PBE gives trigonal Ta1 Ti1 (P-3m1) (remark: doubtful: it includes the strain energy of another functional's geometry) an E_form of 0.17 eV/atom.